First-principles data

We ran r2SCAN meta-GGA on rhombohedral Zn2HfSiO6 in R3, rhombohedral and found that its alloy formation enthalpy from the R3c parent compounds ZnHfO3 and ZnSiO3 is -7.997 meV/atom.